1. S1 Se1 W1 in C2/m, #12: r2SCAN+rVV10 V/N 19.3 A^3/atom
2. Al4 Rh1 Ru3 in Cmmm, #65: GGA-PBEsol V/N 13.1 A^3/atom